Simulation summary

1. MoReSe4 [P-6m2]: rVV10 electronic density of states near the Fermi level (within about 0.2 eV) 0.672 states/eV per atom
2. MnCoPt3Ni3 [P-4m2], -2.25% biaxial strain in the (001) plane, other dimensions held: WC electronic density of states near the Fermi level (within about 0.2 eV) 1.299 states/eV per atom, maximum local spin moment 2.849 μB
3. Co2 Ni1 Pt1 Si4 [Pm, monoclinic], -2% biaxial strain parallel to (001): GGA-PBEsol electronic density of states near the Fermi level (within about 0.2 eV) 0.253 states/eV per atom, strain energy 11.89 meV/atom, mean in-plane normal stress in the tension-positive convention -7.737 GPa
4. Co2 Cr1 Ga1 [Fm-3m, cubic]: LDA electronic density of states near the Fermi level (within about 0.2 eV) 1.034 states/eV per atom, average electron speed at the Fermi level 1.247 10⁵ m/s, electron spin polarization in an energy window around E$_F$ 95.13 %, maximum local spin moment 1.416 μB